DFT results

potassium barium bismuth oxide (KBa2BiO) in P4/mmm, No. 123 / DFT-PBEsol / E_form: -1.51 eV/atom
Ga2BAs3 in Imm2, No. 44 / TPSS (remark: doubtful: it includes the strain energy of another functional's geometry) / E_form: -0.12 eV/atom